Q: What does PET-OMat-S (machine-learned potential) give for K2AgFeH6 (P4/mmm)?
A: The K0 is 33 GPa.

Q: What does PBE0@PBE give for ordered Sn0.75Ge0.25O2 (No. 47)?
A: The computed direct band gap is 2.865 eV.

Q: What does PET-OMat-S (machine-learned potential) give for GaAlN2 (Cm) (-2% biaxial strain in the (100) plane)?
A: The energy difference ΔE with respect to the unstrained lattice is 10.42 meV per atom and the direction-averaged in-plane stress σip (positive for tension) is -7.625 GPa.

Q: What does PBEsol+U give for BST50 (BaSrTi2O6) (No. 225) (at 7.5 GPa)?
A: The average volume per atom is 12 Å³ per atom.

Q: What does HSE06@PBE give for Sr2BiNbO6 (No. 25)?
A: The computed band-gap energy is 2.8 eV.

Task: estimate the DFT (PBE) result for Mg3Y2As4 (P-43m).
Answer: c44 12.38 GPa, ν_VRH 0.355, longitudinal acoustic velocity (polycrystalline average) 4.460 km/s, polycrystalline transverse sound velocity 2.117 km/s and Debye temperature derived from elastic moduli 229.8 K

Q: What does DFT (PBEsol) give for magnesium metagermanate (MgGeO3) (No. 12) (+1.5% biaxial strain in the (001) plane)?
A: The average electron effective mass is 0.31 m_0.

Task: estimate the DFT (PBE) result for NiPt (No. 221) (on the lattice of NiHg) (remark: doubtful).
Answer: mean carrier speed at the Fermi energy 2.448 10⁵ m/s

Task: estimate the WC result for HfZrO4 (P-4m2).
Answer: average electron effective mass 0.86 m_0

Task: estimate the DFT (PBE) result for ordered Zr0.5Ti0.5O2 (No. 119) (+1.6% biaxial strain in the (001) plane, other dimensions held).
Answer: mean NN distance 2.017 angstrom, minimum first-shell coordination distance d_min of Zr 2.072 angstrom and longest Zr–neighbour distance in the first coordination sphere 2.185 angstrom

Q: What does HSE06 hybrid DFT give for zinc-blende copper(I) bromide?
A: The computed direct band gap is 2.131 eV.
In the lab, CuBr (F-43m) shows a band gap of 2.94 eV (cubic, 300 K, direct).

Q: What does DFT (PBE) give for HfRhGe (No. 189)?
A: The ΔEf is -0.9 eV per atom.

Q: What does CHGNet 0.3.0+D3(BJ) (machine-learned potential) give for ice VIII (H2O) (I41/amd) (-0.5% biaxial strain in the (001) plane)?
A: The energy difference ΔE with respect to the unstrained lattice is 0.069 meV per atom and the direction-averaged in-plane stress σip (positive for tension) is -0.343 GPa.

Task: estimate the SCAN result for In4C2Ge (No. 160) (remark: doubtful: it includes the strain energy of another functional's geometry).
Answer: ΔEf 0.8 eV per atom

Q: What does DFT (PBE) give for PbCd2S2Se (No. 156)?
A: The hole effective mass (harmonic mean over directions) is 0.662 m_0.

Q: What does DFT (PBEsol) give for TaIrO4 (No. 14) (at 5 GPa)?
A: The average volume per atom is 10 Å³ per atom.